{"compound": "C", "space_group": "Fd-3m", "system": "B on C's site next to Be on C's site, in its lowest form at each charge", "method": "DFT-r2SCAN", "relaxation volume (charge 0) [Å³]": 6.1, "slope of the formation energy with tensile biaxial strain in the (001) plane (charge 0, minimum over orientations) [meV/%]": -345, "slope of the formation energy with tensile biaxial strain in the (001) plane (charge 0, maximum over orientations) [meV/%]": -285, "slope of the formation energy with tensile strain under uniaxial stress along [110] (charge 0, minimum over orientations) [meV/%]": -241, "slope of the formation energy with tensile strain under uniaxial stress along [110] (charge 0, maximum over orientations) [meV/%]": -99}